{"formula": "nickel monosilicide", "sg": "Pnma, orthorhombic", "case": "P interstitial (P_{i}), P replaces Si, displaced Si sits on a Ni site, displaced Ni goes off-lattice (lowest-energy site), 5 Ni/2 Si neighbours", "xc": "DFT-r2SCAN", "Bader charge on P [e]": -0.69, "P Bader volume [Å^3]": 14.9}
{"formula": "rutile stannic oxide", "sg": "P42/mnm, tetragonal", "case": "complex of substitutional Ga on the Sn site and substitutional Ta on the Sn site (Ga_{Sn}–Ta_{Sn}), charge +1, spin 1/2, about Cs symmetry, nucleus: Sn with 6 O at 2.00 to 2.19 Å, 2.19 Å from the atom with the most spin", "xc": "DFT-HSE06", "remark": "the isotropic part lacks core polarization", "smallest-magnitude principal value of the ¹¹⁹Sn hyperfine tensor [MHz]": 100, "intermediate-magnitude principal component of the tin-119 hyperfine interaction [MHz]": 103, "largest-magnitude ¹¹⁹Sn A-tensor principal component [MHz]": 116}
{"formula": "breakup of surface-bound RhH(PF3)4 into adsorbed RhH(PF3)3 and PF3 fragments on the (111) face of rhodium already carrying 5.7 NH per square nanometer", "case": "periodic surface cell of 1.57 square nanometres", "xc": "optB88-vdW//rev-vdW-DF2", "remark": "the same calculation in rev-vdW-DF2 missed its lab check on clean surfaces' barriers; it binds differently on the clean surface; the clean surface's value is doubtful", "TS energy shift, covered minus clean surface, gas-referenced [eV]": 0.32}
{"formula": "amorphous indium gallium zinc oxide with an atomic ratio of In:Ga:Zn = 3:2:1", "case": "O atom (bonded to 3 In and 1 Zn at 2.13 to 2.17 Å), quenched structure 3, no defects", "xc": "HSE06 on r²SCAN geometries", "remark": "such values missed their lab check; a learned potential made the glass", "C_Q(¹⁷O) [MHz]": -2.60}